Calculated properties

SnGeTe2, atomically thin sheet, +4% biaxial strain in its plane by GLLB-SC → calculated smallest valence-to-conduction band gap at the same k-point 1.654 eV
tantalum vanadium molybdenum oxide (TaVMoO8) (P1), P1 order with 100% unlike pairs by r2SCAN+rVV10 → electron effective mass m* 0.76 mₑ
CuGaAsCl (I212121), -2.4% biaxial strain in the (100) plane by HSE → calculated smallest valence-to-conduction band gap at the same k-point 1.482 eV
hafnium titanium niobium nitride (HfTiNb2N4) (P2/m), +1.5% biaxial strain in the (001) plane by GGA-PBEsol → largest Hf–ligand distance in the first coordination shell 2.195 Å, out-of-plane strain normal to (001) -1.415 %
Mo2SeTe3 (P3m1), at 1 GPa by PBE0@PBE → calculated smallest valence-to-conduction band gap at the same k-point 2.067 eV
Al5N2PAs2 (R3m) by PET-OMAD-S (machine-learned potential) → lowest optical-branch frequency at the BZ center (negative for an imaginary mode) 47.18 cm^-1
Ti2V2CN (C2/m), +1% biaxial strain in the (001) plane, other dimensions held by PET-OMAD-S (machine-learned potential) → elastic strain energy 3.832 meV/atom, average in-plane stress (tensile positive) 5.276 GPa
nickel aluminum fluoride (NiAlF5) (C2/m), +0.8% biaxial strain in the (001) plane by CHGNet 0.3.0 (machine-learned potential) → V/N 11.9 Å³/atom